Computed values

LDA gives ordered Si0.5Ge0.25Sn0.25 (Pmm2, orthorhombic) (+3% biaxial strain in the (001) plane) a calculated band gap of 0.00 eV.